Calculated properties

| Formula | Symmetry | System | Theory | Remark | Electron affinity [eV] | observed |
|---|---|---|---|---|---|---|
| monoclinic NbTaO5 | P2_1/m | (010) facet, 9.6 Å film | GGA-PBE | - | 4.14 | - |
| HfTiO4 | I-4m2 | (100) surface, 7.8 Å film | rSCAN | - | 3.89 | - |
| rock-salt sodium fluoride | - | (001) facet, 7.0 Å film | GGA-PBE | - | 1.21 | - |
| In2TeS | - | 2D slab | GGA-PBE | - | 3.73 | - |
| NaBaP | P-62m | (10-10) surface, 20.4 Å film | PW91 | - | 0.87 | - |
| 2H-zinc(II) selenide | - | (10-10) facet, 3.4 Å film | DFT-LDA | - | 3.51 | ZnSe (cubic, F-43m): electron affinity = 4.09 eV |
| PtMnSe3S | - | 2D slab | r²SCAN | doubtful | 5.33 | - |
| monoclinic PtSnS4 | P2/m | 2D slab, 3 layers | PBE+D3(BJ) | - | 4.87 | - |
| rutile TiO2 | P42/mnm | (100) surface, 9.2 Å film | GGA-PBEsol | - | 5.31 | TiO2 (rutile, P42/mnm): electron affinity = 3.9 eV (approximate) |
| scheelite-type silver perrhenate | - | (001) facet, 5.7 Å film | GGA-PBEsol | - | 5.29 | - |
| rhombohedral Bi2Ni2TiMg | R3m | (11-20) facet, 8.6 Å film | PW91 | - | 4.05 | - |
| SrCaTi2O6 | I-42m | (100) surface, 5.4 Å film | GGA-PBE | - | 2.41 | - |
| CsCl-type potassium chloride | - | (110) facet, 8.1 Å film | GGA-PBE | - | 1.41 | KCl (Fm-3m): electron affinity = 0.413 eV |
| hexagonal antiperovskite Ba3NSb | - | (11-20) facet, 15.2 Å film | RPBE | - | 0.46 | - |
| rhombohedral Al2S3 (aluminium sulphide) | R-3c | (0001) facet, 10.9 Å film | r²SCAN | - | 5.58 | - |
| rhombohedral ZrHf2S6 | R-3 | 2D slab, 1 layer | PBE+D3(BJ) | - | 5.19 | - |
| W3MoS4Te4 | - | 2D slab | r²SCAN | doubtful | 4.68 | - |
| NiPSeS2 | - | sheet | GGA-PBE | not the ground state | 5.04 | - |
| trigonal Zn2SeTe | P3m1 | (11-20) facet, 4.2 Å film | r²SCAN+D3(BJ) | - | 2.84 | - |
| HfO2 (hafnium dioxide) | - | (101)-oriented film, about 9 Å thick, with Se for the outermost O | GGA-PBE | - | 4.43 | - |
| monoclinic GaBiO3 | C2/m | (001) facet, 13.8 Å film | GGA-PBE | - | 3.14 | - |
| orthorhombic Ge2SSe | Pmc2_1 | 2D slab, 1 layer | r²SCAN+rVV10 | - | 3.27 | - |
| ScAlN2 | P3m1 | (11-20) surface, 6.7 Å film | DFT-LDA | - | 2.46 | - |
| CuPt-ordered AlGaAs2 | - | (11-20) facet, 6.0 Å film | DFT-LDA | - | 5.08 | - |
| rhombohedral AlInO3 | R3m | (11-20) facet, 8.2 Å film | GGA-PBE | - | 4.98 | - |
| Ca2NH | P-3m1 | (11-20) surface, 3.5 Å film | GGA-PBE | - | 1.26 | - |
| α-quartz silicon dioxide | - | (0001) facet, 5.5 Å film | PBE+D4 | - | 4.71 | SiO2 (amorphous): electron affinity = 0.9 eV (298 K) |
| orthorhombic Ti2N2O | Cmc2_1 | (010) facet, 12.1 Å film | GGA-PBE | - | 2.76 | - |
| monoclinic CdSnO3 (cadmium metastannate) | C2/m | (001) facet, 14.1 Å film | LAK | - | 5.80 | - |
| orthorhombic ZnMg5O6 | Cmmm | (010) facet, 12.7 Å film | DFT-LDA | - | 2.27 | - |
| tetragonal CaSrPBr | P4/mmm | (110) facet, 9.2 Å film | revPBE+D3 | - | 2.50 | - |
| trigonal In2BAs3 | P3m1 | (11-20) facet, 8.1 Å film | GGA-PBE | - | 4.13 | - |